| formula | symmetry | system | method | result |
|---|---|---|---|---|
| monoclinic Ca5NbO6 | C2/m | under uniaxial strain of -1.2% in the [100] direction | r²SCAN | electronic density of states near the Fermi level (within about 0.4 eV) 0.503 states/eV per atom; energy relative to the unstrained structure 1.122 meV atom⁻¹; longitudinal stress in uniaxial tension (+) or compression (−) -2.291 GPa |
| tetragonal ThGeSe | I4/mmm | - | PBEsol | electronic density of states near the Fermi level (within about 0.4 eV) 0.243 states/eV per atom; maximum zone-centre vibrational frequency of the computational cell 188.7 cm⁻¹ |